DFT results

the Pt-Au compound Pt3Au [P-3m1] was studied in r²SCAN, where its D_calc equals 20.50 g cm⁻³, its energy relative to competing phases equals 15 meV/atom, its crystal binding energy relative to isolated atoms equals 5.07 eV atom⁻¹ and its electronic density of states at the Fermi level N(EF) equals 1.19 per eV per atom.
Pb2TeO5 [C2/c] was studied in r²SCAN+rVV10, where its D_calc equals 8.87 g cm⁻³, its energy relative to competing phases equals -31 meV/atom and its crystal binding energy relative to isolated atoms equals 4.19 eV atom⁻¹. In the lab, Pb2TeO5 (C2/c) shows a density of 8.806 g/cm³ (ottoite, calculated from X-ray cell).
the aluminum titanium nitride Al2Ti8N7 [R-3m] was studied in r²SCAN, where its D_calc equals 4.84 g cm⁻³, its energy relative to competing phases equals 43 meV/atom, its crystal binding energy relative to isolated atoms equals 6.27 eV atom⁻¹ and its electronic density of states at the Fermi level N(EF) equals 0.40 per eV per atom.
the nickel aluminum selenide Ni2AlSe4 [R-3m] was studied in r²SCAN+rVV10, where its D_calc equals 5.47 g cm⁻³ and its crystal binding energy relative to isolated atoms equals 4.04 eV atom⁻¹.